DFT results

PBEsol on HSE06 geometries run on wurtzite gallium nitride (P6₃mc, No. 186), nitrogen-silicon pair (Nᵢ–Si_Ga), charge +1, spin 1/2, about Cs symmetry, nucleus: Ga with 4 N at 1.96 Å, 2.9 Å from the atom with the most spin (remark: the sign means little, as η is near 1) finished: nuclear quadrupole coupling constant (NQCC) of gallium-69 = 3.80 MHz